Task: estimate the r²SCAN+rVV10 result for Mg2GaPN4 (Pmn2_1).
Answer: magnetic moment 0.00 Bohr magnetons per atom

Q: What does r²SCAN+rVV10 give for Sr2PaO4 (Pbam)?
A: The magnetic moment is 0.00 Bohr magnetons per atom.

Q: What does r²SCAN+U+rVV10 give for Mn3WO6 (R-3) (remark: the magnetic order is undecided)?
A: The magnetic moment is 0.00 Bohr magnetons per atom.

Q: What does DFT (PBEsol) give for Nb3AlC2 (P6_3/mmc)?
A: The magnetic moment is 0.00 Bohr magnetons per atom.

Task: estimate the rev-vdW-DF2 result for rhombohedral arsenic(III) telluride.
Answer: magnetic moment 0.00 Bohr magnetons per atom

Q: What does r2SCAN meta-GGA give for lutetium molybdate (Pbcn)?
A: The magnetic moment is 0.00 Bohr magnetons per atom.

Q: What does r2SCAN meta-GGA give for Sc3NiSi3 (Pnma) (remark: the magnetic order is undecided)?
A: The magnetic moment is 0.04 Bohr magnetons per atom.

Q: What does r2SCAN meta-GGA give for C14 Laves phase ZrTc2?
A: The magnetic moment is 0.00 Bohr magnetons per atom.

Task: estimate the r²SCAN+rVV10 result for Li2GeTe3 (Imm2).
Answer: magnetic moment 0.00 Bohr magnetons per atom

Q: What does r2SCAN meta-GGA give for Nb36Ga17SiC18 (P-6m2)?
A: The magnetic moment is 0.00 Bohr magnetons per atom.

Q: What does r2SCAN meta-GGA give for Cu2Cr3TaS8 (R-3m)?
A: The magnetic moment is 0.00 Bohr magnetons per atom.

Task: estimate the r2SCAN meta-GGA result for ScRhZn (I4mm).
Answer: magnetic moment 0.00 Bohr magnetons per atom

Q: What does r²SCAN+rVV10 give for Hg2ZnSe3 (Cc)?
A: The magnetic moment is 0.00 Bohr magnetons per atom.

Q: What does r²SCAN+rVV10 give for Sc3Te2Se2 (C2/m)?
A: The magnetic moment is 0.00 Bohr magnetons per atom.

Q: What does r2SCAN meta-GGA give for ZrNbSi (Pnma)?
A: The magnetic moment is 0.00 Bohr magnetons per atom.

Q: What does r²SCAN+rVV10 give for MgAs2 (C2/m)?
A: The magnetic moment is 0.00 Bohr magnetons per atom.

Task: estimate the r2SCAN meta-GGA result for Sc3Se (P-6m2).
Answer: magnetic moment 0.44 Bohr magnetons per atom

Q: What does r2SCAN meta-GGA give for V36Rh17GeC18 (P-6m2)?
A: The magnetic moment is 0.00 Bohr magnetons per atom.

Q: What does r2SCAN meta-GGA give for Ca6ZrO8 (Fm-3m)?
A: The magnetic moment is 0.00 Bohr magnetons per atom.

Q: What does r²SCAN+rVV10 give for Pr3SeS2 (P-3m1) (remark: 4f moments left out)?
A: The magnetic moment is 0.00 Bohr magnetons per atom.

Task: estimate the r²SCAN+rVV10 result for cryolite-type Na3CuF6 (remark: the magnetic order is undecided).
Answer: magnetic moment 0.20 Bohr magnetons per atom

Task: estimate the r²SCAN+rVV10 result for Bi16PdGe16Te47 (P1).
Answer: magnetic moment 0.00 Bohr magnetons per atom

Q: What does r2SCAN meta-GGA give for Nd4TiSn3O14 (R-3m) (remark: 4f moments left out)?
A: The magnetic moment is 0.00 Bohr magnetons per atom.

Task: estimate the r2SCAN meta-GGA result for sodium tetrachlorobismuthate (P2/c).
Answer: magnetic moment 0.00 Bohr magnetons per atom

Task: estimate the r2SCAN meta-GGA result for LaGaGe2O7 (P2_1/c).
Answer: magnetic moment 0.00 Bohr magnetons per atom

Task: estimate the r2SCAN meta-GGA result for Li3PdAu4 (P4/mmm).
Answer: magnetic moment 0.00 Bohr magnetons per atom

Task: estimate the r2SCAN meta-GGA result for NbRhSi (Pnma).
Answer: magnetic moment 0.00 Bohr magnetons per atom

Task: estimate the r²SCAN+rVV10 result for LiGa(CO3)2 (R-3).
Answer: magnetic moment 0.00 Bohr magnetons per atom

Task: estimate the r2SCAN meta-GGA result for ZnInGaS4 (I-4).
Answer: magnetic moment 0.00 Bohr magnetons per atom

Task: estimate the r2SCAN meta-GGA result for orthorhombic lanthanum copper oxide.
Answer: magnetic moment 0.00 Bohr magnetons per atom

Task: estimate the HSE06 hybrid DFT result for CaBi2O(BO3)2 (Pnma).
Answer: magnetic moment 0.00 Bohr magnetons per atom

Task: estimate the r²SCAN+U+rVV10 result for nickel(II) metavanadate (P4_2/mnm).
Answer: magnetic moment 0.00 Bohr magnetons per atom